Simulation summary

Task: estimate the r2SCAN meta-GGA result for Cu at the (221)[1$\bar{1}$0] Σ9 STGB of fcc Ir (on Ir sites, solute coverage 4.51 atoms/nm²).
Answer: nearest-neighbor Cu-Ir distance (shortest) 2.53 Å, shortest copper-copper distance 2.72 Å, q$_{Bader}$(Cu solute) 0.34 e and segregation-induced normal expansion of the grain boundary, relative to the undecorated boundary -0.06 Å